First-principles data

DFT (r2SCAN) predicts that Zn₂GeSiN₄ (space group I4̄) (-3% equibiaxial strain in (001), other strain components zero) has a mean distance to the nearest neighbour of 1.802 Å, a shortest distance from Zn to its first shell of neighbours of 1.983 Å and a longest distance from Zn to its first shell of neighbours of 1.990 Å.

PET-MAD-S 1.6 (machine-learned potential) gives Cs₂Ag₂ZnHgSe₄ (space group C222) an energy of formation of -0.7 eV/atom.